DFT results

## zinc-blende indium arsenide, La_In, uncharged
DFT (r2SCAN) results
remark: the host's gap nearly or wholly closes in this functional
longitudinal force constant ΦL(La–As) for the 4 As atoms nearest to La: 5.5 eV/Å²